LaZnB5O10 (lanthanum zinc pentaborate) in #14, (10-2) face, terminated by LaO over BO by DFT (r2SCAN) → shift of the outer La atoms toward the vacuum, relative to the slab midplane -0.28 Å, shift of the outer O atoms toward the vacuum, relative to the slab midplane -0.13 Å
SSeTeZr (10-1) surface in #11, terminated by Se over Zr by r2SCAN+rVV10 → surface energy per unit area 0.35 J/m²
Al3Ca2Ni (10-10) surface in #194, terminated by Ca2Al over 2 Al by DFT (r2SCAN) → shift of the outer Al atoms toward the vacuum, relative to the slab midplane 0.01 Å, shift of the outer Ca atoms toward the vacuum, relative to the slab midplane 0.11 Å
ordered Sr0.75Ca0.25O in #65, lithium-on-calcium substitution (Li_Ca) by r2SCAN with HSE06 band edges → zero-phonon line (ZPL) for electron capture at q = 0 3.89 eV, Franck–Condon shift for electron capture at charge 0 0.76 eV, average phonon energy for electron capture in charge state 0 44 meV, lower bound on the Huang–Rhys factor S for electron capture in charge state 0 17.3, classical activation energy for non-radiative electron capture by a centre of charge 0 3.22 eV, emission maximum assuming radiative electron capture by a center of charge 0 3.13 eV
BaC2 in C2/c, (10-1) surface, ending in C over Ba, from the bulk band edges by hybrid DFT (HSE06) → ionisation energy 5.31 eV
O12Sc6Te in #148, vacancy on the scandium sublattice (V_Sc) by hybrid DFT (HSE06) (remark: further charges may be stable) → (3+/2+) thermodynamic transition level above the valence band edge 1.06 eV, (3+/2+) thermodynamic transition level below the conduction band edge 4.35 eV, (2+/+) thermodynamic transition level above the valence band edge 1.17 eV, (2+/+) thermodynamic transition level below the conduction band edge 4.24 eV, (+/0) thermodynamic transition level above the valence band edge 1.69 eV, (+/0) thermodynamic transition level below the conduction band edge 3.71 eV
Ba2N8Si5 in #31, oxygen-on-nitrogen substitution (O_N), 2a site at (0, 0.8, 0.84) by r2SCAN with HSE06 band edges → (+/0) thermodynamic transition level above the valence band edge 3.94 eV, (+/0) thermodynamic transition level below the conduction band edge 0.19 eV
Ge (germanium), antimony–phosphorus defect pair (Sb_Ge–P_Ge) by hybrid DFT (HSE06) → metastable (2+/+) thermodynamic transition level above the valence band edge 0.50 eV, metastable (2+/+) thermodynamic transition level below the conduction band edge 0.25 eV, metastable (+/0) thermodynamic transition level above the valence band edge 0.31 eV, metastable (+/0) thermodynamic transition level below the conduction band edge 0.43 eV